Calculations on Lu on Hf's site next to Nb on Hf's site in monoclinic HfO2 in P21/c (charge -1, spin 1/2, about C1 symmetry, nucleus: Hf with 7 O at 2.04 to 2.24 Å, 3.41 Å from the atom with the most spin) with PBEsol on HSE06 geometries (remark: hardly checked against measurements for such a metal; the isotropic part lacks core polarization) yield an isotropic hyperfine coupling constant of ¹⁷⁷Hf of 22.3 MHz and a dipolar ¹⁷⁷Hf hyperfine coupling constant T (A∥ = a_iso + 2T) of 0.45 MHz.